Simulation summary

crystal & space group & case & theory & remark & isotropic ²⁹Si hyperfine coupling a [MHz] & axial ²⁹Si hyperfine coupling b (A∥ = a + 2b) [MHz] \\
\hline
4H-SiC & - & Hg substituting for Si (HgSi), 4H polytype, charge 0, spin 1, on the hexagonal site of Si, about Cs symmetry, nucleus: Si with 4 C at 1.84 to 1.88 Å, 1.84 Å from the atom with the most spin & r2SCAN on HSE06 geometries & the isotropic part lacks core polarization & 10.9 & 0.22 \\
diamond cubic Si & Fd-3m & Ga on Si's site next to interstitial Ni, charge 0, spin 1/2, about Cs symmetry, nucleus: Si with 4 Si at 2.36 Å, 5.88 Å from the atom with the most spin, mean of 2 alike & DD-PBE0 on HSE06 geometries & the isotropic part lacks core polarization & -9.18 & -2.57 \\